Computed values

clean RuAl(110) slab, C atom (bonded to 2 H and O, and to 2 Ru of the surface) of intact adsorbed HCHO, adsorbate coverage of 1.00 per nm² / r²SCAN ΔSCF on r²SCAN+rVV10 geometries (remark: its lab check passed, but had no case like this) / C 1s core-electron binding energy (CEBE) from EF on a scale anchored to one measured line: 285.57 eV
wurtzite indium nitride [P63mc], Ce_In center / DD-RSH-CAM / nearest-neighbour Ce–N distance, charge state +1: 2.19 Å / off-center displacement of Ce (charge state +1): 0.05 Å
bare C54-TiSi2(001), reaction Hf(NMe2)4 → Hf(NMe2)3* + NMe2* (Hf(NMe2)4 = tetrakis(dimethylamido)hafnium) at a full inhibitor layer of 3-hexyne (bound by hexyne → C6H9* + H*; 2.6 per nm²), 1.57 nm² cell, gas at 10 Pa / transition-state theory on optB88-vdW//r²SCAN+rVV10 (remark: not checked against measurements; the product can fall back, so it assumes a further step that takes 1 s; the slab has a lower form; with estimated vibrations) / log10 of the site-normalized net reaction rate in s⁻¹ at 150 °C, with competing channels neglected: -36.3 / log10 of the site-normalized net reaction rate in s⁻¹ at 250 °C, with competing channels neglected: -33.0 / log10 of the site-normalized net reaction rate in s⁻¹ at 350 °C, with competing channels neglected: -30.7
aqueous complexation reaction [Ru(H2O)6]³⁺ + C2F3O2⁻ = [Ru(C2F3O2)(H2O)5]²⁺ + H2O, ligand, in any protonation state: trifluoroacetate / ωB97M-V/SMD//B3LYP-D4 with 12 explicit outer waters (remark: this method missed its lab check; the method's mean absolute error on like measurements is 1.8 log units) / binding constant expressed as log10 K at 25 °C: 2.8 / standard molar Gibbs energy of reaction at 25 °C: -16.2 kJ/mol